Simulation summary

antipolar o-ZrO$_2$ (100) film (Pbca, freestanding, 6 cation layers thick), indexed with a = 10.1 Å, b = 5.3 Å, c = 5.1 Å, coverage of 2 NH$_3$ per 27 Å² on each surface / r2SCAN+rVV10 (remark: not checked against measurements; the bare film is only metastable) / reaction energy per NH$_3$ taken up by the bare film (negative if exothermic): -1.356 eV
freestanding Hf$_{0.5}$Zr$_{0.5}$O$_2$ membrane with (001) faces and 6 cation layers, derived from the polar oIII polymorph (Pca2_1), polar axis c, Hf and Zr in alternate planes, with 2 × (O added as a peroxide) on each face per 26 Å² cell, faces named by its polarization as cut / one-shot HSE06 on r2SCAN+rVV10 orbitals and geometries (remark: not checked against measurements; the film left that phase as it relaxed, and what it became depends on the search; rough, as the bare film leaves this phase) / ΔE per O added as peroxide (from bare film + O$_2$, ΔE < 0 favourable): 0.458 eV
freestanding HfO$_2$ membrane with (011) faces and 6 cation layers, derived from the polar oIII polymorph (Pca2_1), [001] polar axis, 1×2 in-plane supercell, 1 extra O²⁻ on the positive surface and 1 missing from the negative surface per 74 Å² / one-shot HSE06 on r2SCAN+rVV10 orbitals and geometries (remark: not checked against measurements; the bare film is only metastable) / energy change relative to the bare film per pair of surface charges added (negative = favorable): -1.942 eV / shift in bulk-based ionization potential from the bare-slab value (averaged over both surfaces): -0.04 eV